DFT results

hybrid DFT (HSE06) run on ScPd7Ge2 (I4/mmm) (remark: doubtful: it includes the strain energy of another functional's geometry) finished: formation energy = -0.83 eV/atom
PET-OMAD-S (machine-learned potential) run on ordered Hf₀.₂₅Zr₀.₂₅Ti₀.₅CuSi₂ (No. 107) finished: formation energy = -0.55 eV/atom
hybrid DFT (HSE06) run on Sc₃GeS₂ (No. 164) finished: formation energy = -1.67 eV/atom
DFT (r2SCAN) run on Sc4InAl2N7 (R-3m) finished: formation energy = -1.56 eV/atom
TM run on La3Cu4In4 (I-43m) (remark: doubtful: it includes the strain energy of another functional's geometry) finished: formation energy = -0.32 eV/atom
r2SCAN-L run on Ca₆Pd₅Ag (No. 65) (remark: doubtful: it includes the strain energy of another functional's geometry) finished: formation energy = -0.60 eV/atom
hybrid DFT (HSE06) run on CaLaIrCu (No. 38) (remark: doubtful: it includes the strain energy of another functional's geometry) finished: formation energy = -0.43 eV/atom
TM run on YbGa₂Al₂ (No. 139) finished: formation energy = -0.43 eV/atom
DFT-PBEsol run on Fe₅Co₆Al (No. 71) finished: formation energy = -0.13 eV/atom
optB88-vdW run on Ca₃AuIn₃SiGe (No. 174) (remark: doubtful: it includes the strain energy of another functional's geometry) finished: formation energy = -0.60 eV/atom
MACE-MPA-0 (machine-learned potential) run on Nb₄CoPtAl₆ (No. 164) finished: formation energy = -0.57 eV/atom
N12 run on MoNiAs (P-62m) (remark: doubtful: it includes the strain energy of another functional's geometry) finished: formation energy = -0.44 eV/atom
r2SCAN+rVV10 run on TiV₃ (No. 63) finished: formation energy = 0.07 eV/atom
hybrid DFT (HSE06) run on ordered Na₀.₅Li₀.₅HSe (No. 34) finished: formation energy = -0.67 eV/atom
MS-PBEl run on WPd9Zn2 (P4/mmm) (remark: doubtful: it includes the strain energy of another functional's geometry) finished: formation energy = -0.28 eV/atom
r2SCAN+rVV10 run on Ti3WIr2 (P4/mmm) finished: formation energy = -0.68 eV/atom
hybrid DFT (HSE06) run on HfTiZnGa (No. 119) (remark: doubtful: it includes the strain energy of another functional's geometry) finished: formation energy = -0.32 eV/atom
DFT (r2SCAN) run on LaRh₄Sn₆ (No. 121) finished: formation energy = -0.63 eV/atom
hybrid DFT (HSE06) run on GeSbTe₃ (No. 160), two-dimensional structure, 1-layer-thick film (remark: doubtful: it includes the strain energy of another functional's geometry) finished: formation energy = -0.04 eV/atom
DFT (r2SCAN) run on FeCuTi4Si4 (Cm) finished: formation energy = -0.61 eV/atom
WC run on MgAl₂Te₄ (No. 40) (remark: doubtful: it includes the strain energy of another functional's geometry) finished: formation energy = -0.50 eV/atom
DFT (LDA) run on Pd₅SnTeSe (No. 65) (remark: doubtful: it includes the strain energy of another functional's geometry) finished: formation energy = -0.38 eV/atom
DFT (r2SCAN) run on MgZr₂Ir₃ (No. 123) finished: formation energy = -0.82 eV/atom
DFT (r2SCAN) run on CaAuZn₃ (No. 63) finished: formation energy = -0.41 eV/atom